{"compound": "PtCu3", "space_group": "R-3m", "method": "HSE12s", "density of states within about 0.2 eV of the Fermi energy [states/eV per atom]": 0.297, "average vF [10⁵ m/s]": 9.293}
{"compound": "GaCuNi", "space_group": "Amm2", "method": "PBEsol", "density of states within about 0.2 eV of the Fermi energy [states/eV per atom]": 0.380, "VRH shear modulus G [GPa]": 57.47, "isotropic Young's modulus in the Voigt–Reuss–Hill (VRH) scheme [GPa]": 150.6, "Poisson's ratio (Hill)": 0.310, "longitudinal sound velocity vl (polycrystalline) [km s⁻¹]": 5.212, "aggregate shear-wave velocity VS [km s⁻¹]": 2.733}
{"compound": "NiPtB2", "space_group": "Pmn2_1", "system": "at the lattice parameters of CoNiB2", "method": "HSE06", "density of states within about 0.2 eV of the Fermi energy [states/eV per atom]": 0.245}
{"compound": "Pt2Mo", "space_group": "Immm", "method": "r2SCAN+rVV10", "density of states within about 0.2 eV of the Fermi energy [states/eV per atom]": 0.601, "average vF [10⁵ m/s]": 5.399}
{"compound": "PtZrGe", "space_group": "P6_3mc", "method": "PBEsol", "density of states within about 0.2 eV of the Fermi energy [states/eV per atom]": 0.264, "energy difference ΔE with respect to the F-43m phase [meV/atom]": 28.67}
{"compound": "Ir4N", "space_group": "Pm-3m", "method": "LAK", "density of states within about 0.2 eV of the Fermi energy [states/eV per atom]": 1.484}
{"compound": "MgSnCu3Ag", "space_group": "R3m", "method": "HSE12s", "density of states within about 0.2 eV of the Fermi energy [states/eV per atom]": 0.134}
{"compound": "MoPt3", "space_group": "Pm-3m", "system": "on the lattice of CrPt3", "method": "PBEsol", "density of states within about 0.2 eV of the Fermi energy [states/eV per atom]": 1.284, "average vF [10⁵ m/s]": 3.165, "spin polarisation near the Fermi level [%]": 0.31, "largest local spin magnetic moment μ_spin [μ_B]": 0.780}
{"compound": "MnP-type tungsten phosphide", "space_group": "Pnma", "method": "r²SCAN", "density of states within about 0.2 eV of the Fermi energy [states/eV per atom]": 0.357}
{"compound": "CdSbP", "space_group": "P3m1", "method": "rVV10", "density of states within about 0.2 eV of the Fermi energy [states/eV per atom]": 0.376, "VRH shear modulus G [GPa]": 17.90, "isotropic Young's modulus in the Voigt–Reuss–Hill (VRH) scheme [GPa]": 46.55, "elastic stiffness c11 [GPa]": 73.33, "elastic stiffness c12 [GPa]": 17.49, "elastic stiffness c13 [GPa]": 28.14}
{"compound": "infinite-layer CuSrO2", "method": "LDA", "density of states within about 0.2 eV of the Fermi energy [states/eV per atom]": 0.180, "average vF [10⁵ m/s]": 6.731}
{"compound": "HfSi", "space_group": "Cmcm", "method": "HSE06", "density of states within about 0.2 eV of the Fermi energy [states/eV per atom]": 0.185, "average vF [10⁵ m/s]": 6.452}
{"compound": "PtTiS2Te2", "space_group": "P3m1", "system": "at the lattice parameters of SnPtS2Te2", "method": "r2SCAN+SOC", "density of states within about 0.2 eV of the Fermi energy [states/eV per atom]": 0.737}
{"compound": "GaPtBa2", "space_group": "R3m", "method": "r²SCAN", "density of states within about 0.2 eV of the Fermi energy [states/eV per atom]": 1.031}
{"compound": "NbPd", "space_group": "P4/mmm", "method": "HSE06", "density of states within about 0.2 eV of the Fermi energy [states/eV per atom]": 0.592, "average vF [10⁵ m/s]": 7.320}
{"compound": "MnV2", "space_group": "I4/mmm", "system": "ε_biax = -0.5% in the (110) plane", "method": "r2SCAN+rVV10", "density of states within about 0.2 eV of the Fermi energy [states/eV per atom]": 0.461, "average vF [10⁵ m/s]": 5.199, "strain energy [meV/atom]": 0.695, "mean biaxial stress (tension positive) [GPa]": -1.893}